Compound  Space group  Case  Method  Remark  Ionization energy [eV]  measured
RbKCd2As2  P-3m1  (11-20) surface, 4.5 Å film  r²SCAN  -  2.86  -
CaS₂O₆  -  two-dimensional crystal  HISS  -  9.90  -
sodium lithium zinc telluride (NaLiZnTe₂)  P3m1  (112̄0)-oriented surface, 8.8-Å-thick slab  DFT-LDA  -  5.20  -
Li2GeF6  P42/mnm  (001) surface, 8.8 Å film  r²SCAN+rVV10  -  8.80  -
WTe2  -  Se substituting for Te in a sheet, 4.17% Se  HISS+SOC  -  4.81  -
strontium scandium oxide (Sr₂Sc₂O₅)  C2/m  (010)-oriented surface, 8.2-Å-thick slab  HISS  -  5.75  -
yttrium copper oxide (Y₂Cu₂O₅)  C2/m  (010)-oriented surface, 5.8-Å-thick slab  HSE  doubtful: this k-mesh is coarse for a metal  4.53  -
beryllium zinc selenide (BeZnSe₂)  Pmn2₁  (110)-oriented surface, 10.2-Å-thick slab  r²SCAN+rVV10  -  5.61  -
indium gallium phosphide (In₅GaP₆)  C2  (100)-oriented surface, 12.3-Å-thick slab  MS0  -  5.37  -
(100)-oriented TiSiC₂ surface  P4̄m2  7.9-Å-thick slab  HSE  -  4.80  -
AlSb  P42/mnm  (001) surface, 10.9 Å film  DFT-LDA  -  5.00  AlSb (phase not stated): ionisation energy 5.22 eV (photothreshold)
(010)-oriented Pb₄SSe₃ surface  C2/m  4.3-Å-thick slab  r²SCAN  -  4.95  -
CaOCl  -  neutral vacancy on the chlorine sublattice in a sheet, periodic cell with 24 atoms  HSE  doubtful  7.68  -
(010)-oriented NaO₂Br surface  P2₁/c  17.0-Å-thick slab  MS-PBEl  -  4.55  -
Bi2Sb2Se3Te3  -  neutral Sb-on-Te antisite (3-fold site) in a sheet, 20-atom cell  r²SCAN  doubtful  5.28  -
sodium terbium selenide (NaTbSe₂)  R3̄m  (112̄0)-oriented surface, 8.2-Å-thick slab  GGA-PBEsol  -  4.25  -
(112̄0)-oriented GaB₂P₂Sb surface  P3m1  3.6-Å-thick slab  HSEsol  -  5.80  -
(100)-oriented Cd₃Hg₂SeTe₄ surface  Imm2  9.1-Å-thick slab  PBEsol+D3(BJ)  -  5.16  -
(001)-oriented InSeO₃F surface  P1̄  13.1-Å-thick slab  vdW-DF3-opt1  -  7.20  -
lanthanum silver oxide (La₃AgO₆)  P2/m  (110)-oriented surface, 12.7-Å-thick slab  HSEsol  -  6.40  -
lead tin sulfide (PbSnS₂)  P3̄m1  (101̄0)-oriented surface, 11.9-Å-thick slab  HSE  doubtful: the cells may differ in a second way, such as a distortion that only some of them made, so their differences needn't come from the stated change  5.14  -
(010)-oriented RhSbO₄ surface  P2₁/c  6.9-Å-thick slab  GGA-PBEsol  -  6.31  -
scheelite-type CsTcO4  I41/a  (001) surface, 13.9 Å film  rSCAN  -  7.72  -
La2Ti2O7  -  (110) film, about 12 Å thick (on the ordered crystal's own axes)  LDA+SOC  -  6.32  -
Li₂PtH₆ (lithium hexahydridoplatinate(IV))  Fm3̄m  (111)-oriented surface, 11.4-Å-thick slab  optB88-vdW  -  6.46  -
LaOAt  -  two-dimensional crystal  HSE  -  6.61  -
rubidium magnesium chromium bromide (RbMgCrBr₆)  P312  (112̄0)-oriented surface, 13.3-Å-thick slab  optPBE-vdW  -  6.44  -
magnesium cadmium sulfide (MgCdS₂)  P4̄m2  (100)-oriented surface, 18.3-Å-thick slab  HLE17  -  7.50  -
Ni2P2O7  C2/m  (110) surface, 14.9 Å film  r²SCAN+rVV10  not the ground state  7.03  -
(110)-oriented In₃Se₂S₂ surface  C2/m  14.8-Å-thick slab  HSE  -  5.72  -
SbGaSe₂Te  Pm  two-dimensional crystal, 2-layer  r²SCAN+D3(BJ)  doubtful  5.77  -
(100)-oriented HfSbTe surface  Immm  3.8-Å-thick slab  HSEsol  doubtful: this k-mesh is coarse for a metal  4.58  -